Simulation summary

Crystal  Symmetry  Case  Method  Remark  r2SCAN H2S(g) dissociative chemisorption barrier [eV]
D023 Pd3In  -  (114)-oriented surface  r2SCAN  on (114), with the saddle 0.66 eV below the gas  0.00
Ca3Pd4P4  Pmmm  (112) surface  the study of a molecule's splitting in DFT (r²SCAN, on a path from the gas that only a learned potential relaxed)  on (112)  0.00